RPBE ΔSCF on r2SCAN+rVV10 geometries predicts that a surface Co atom (bonded to H and 9 Co, and to Si of the adsorbate; 0.1 Å above the adsorbate-free surface's top heavy atom) beside the adsorbed product of the step SiH2Cl* → SiH2* + Cl* (earlier: SiH2Cl2 dissociates at its bond to Cl) on bare Co(0001) (coverage 1.19 per nm²) (remark: its lab check passed, but had no case like this; the product may have lower forms; about the mean of a spin-split line) has a core-level Co 2p3/2 binding-energy shift (relative to the substrate's own line) of 0.00 eV.